Computed values

Sn segregant at the Ti-terminated Cu(111)/TiN(111) coincidence interface, ground-state interstitial site, one solute per 0.66 nm² of interface, 4:3 surface-cell match, rotation angle 30°, TiN under -2.4% and -2.4% in-plane strain; r2SCAN (remark: not checked against measurements; an idealized interface, with no sites tried inside the TiN); segregation energy from a substitutional site in bulk Cu (negative if bound): 0.94 eV